NaGeP(11-20) surface [P6₃mc], 5.4 Å film; r2SCAN+rVV10; E_surf 0.63 J m-2
Si₆CGe₅ [C222], neutral Si monovacancy (next to 1 C), 24-atom cell, from the pure elements; mBEEF (remark: doubtful: it includes the strain energy of another functional's geometry); energy of formation 2.45 eV
YPd6Cu6 [C2/m], neutral Cu vacancy (site 1 of 2), 26-atom cell; DFT-PBEsol; density of states N(E) averaged over approximately E_F ± 0.4 eV 0.354 states/eV per atom
tetragonal dichromium boride(100) surface, 10.2 Å film; DFT (r2SCAN) (remark: doubtful); ⟨d_NN⟩ 2.134 Å; film thickness (nucleus to nucleus) 9.522 Å; shortest interatomic contact 2.089 Å
NaBGeO₄(100) surface [I-4], 12.1 Å film; mBEEF; calculated VBM–CBM gap 2.66 eV
BaCaZnAs₂(110) surface [Cmc2₁], 4.2 Å film; PET-OMat-S (machine-learned potential); E_surf 0.56 J m-2
Cs2PdSb2 [C2/c], Au substituting for Pd, 1 in 6; TM (remark: doubtful: the moment doesn't fit the electron count, so bands are partly filled on this k-mesh); total spin magnetic moment of the cell 0.749 Bohr magnetons; maximum local spin moment 0.041 Bohr magnetons
Mg₃Ir₂RhIn₃ [P-62m]; r2SCAN+SOC; density of states N(E) averaged over approximately E_F ± 0.4 eV 0.404 states/eV per atom
TaW [R3]; PET-MAD-S 1.6 (machine-learned potential); mixing energy relative to Ta and W in the Pm-3n structure -27.80 meV atom⁻¹
K₂MnH₆ [Fm-3m], Re replacing Mn, 1 in 4; hybrid DFT (HSE06); calculated energy of the lowest unoccupied state relative to the highest occupied state 1.726 eV; total spin magnetic moment of the cell 10 Bohr magnetons; maximum local spin moment 2.677 Bohr magnetons
LaInO [P4/nmm]; HISS+SOC; calculated VBM–CBM gap 0.00 eV
ScOBr (scandium oxybromide) [Pmmn]; rVV10; calculated minimum vertical band gap 3.253 eV
Li2PtH6 [Fm-3m], (111) surface, 3.8 Å film; optB88-vdW (remark: doubtful: it includes the strain energy of another functional's geometry); E_surf 0.28 J m-2
Ba₂IrAgN [P4/mmm], neutral Ir monovacancy, 30-atom cell, from the pure elements; hybrid DFT (HSE06) (remark: doubtful: it includes the strain energy of another functional's geometry); energy of formation 2.81 eV
bronze-phase titanium dioxide, Er replacing Ti (6-fold site), 1 in 12; hybrid DFT (HSE06) (remark: doubtful); calculated maximum bandgap in the neighbourhood of the Fermi energy 3.288 eV; vs observed: TiO2 (TiO2 (B), C2/m): band gap = 3.0 eV (n-type)
RbK3Na2As2 [P3m1], neutral H interstitial, 32-atom cell; DFT-PBEsol (remark: doubtful); total spin magnetic moment of the cell 0.497 Bohr magnetons; maximum local spin moment 0.057 Bohr magnetons
CsRu₂As₂ [I4/mmm], neutral O interstitial, 25-atom cell; DFT (r2SCAN); density of states N(E) averaged over approximately E_F ± 0.4 eV 0.630 states/eV per atom
RhZn7 [Fm-3m], neutral Rh-on-Zn antisite (next to 12 Zn), 32-atom cell; vdW-DF-cx; density of states N(E) averaged over approximately E_F ± 0.4 eV 0.363 states/eV per atom
Pt3AgCu2Al2 [Pmmm]; DFT (r2SCAN); density of states N(E) averaged over approximately E_F ± 0.4 eV 0.240 states/eV per atom
Sc₅HfN₆(010) surface [C2/m], 4.7 Å film; hybrid DFT (HSE06); calculated VBM–CBM gap 0.00 eV
Ir (iridium), film with its surfaces parallel to the (0001) planes, about 13 Å thick, with Pt for the outermost Ir; HISS+SOC; vacuum work function 5.73 eV
MoZn₃(0001) surface [P6₃/mmc], 15.5 Å film; SG4; vacuum work function 4.39 eV
ScAu₅ [C2/m]; BLYP; density of states N(E) averaged over approximately E_F ± 0.2 eV 0.414 states/eV per atom
ScHfRuCo(110) surface [F-43m], 8.9 Å film; DFT (r2SCAN); E_surf 2.25 J m-2